| crystal | space group | case | theory | remark | total magnetic moment per atom [μ_B/atom] |
|---|---|---|---|---|---|
| Nb | - | (001) film, about 12 Å thick, with Fe for the outermost Nb | PBEsol | doubtful | 0.54 |
| CoCu₂ | I4/mmm, no. 139 | (001) surface, 22.5 Å film | PBE | - | 0.54 |
| Na₂ReI₄Br₂ | - | sheet | HSE06 | - | 0.33 |
| K2NiF4-type Sr₂VO₄ | - | (001) surface, 19.2 Å film | revPBE | - | 0.13 |
| TiVO₄ | I-4m2, no. 119 | - | PBE | - | 0.16 |
| CoCu | R-3m, no. 166 | - | PBEsol | - | 0.78 |
| NbV2MoO6 | R3 | - | PBE | doubtful | 0.30 |
| MnCoSi | Pnma | (100) surface, 5.6 Å film | BLYP | - | 1.30 |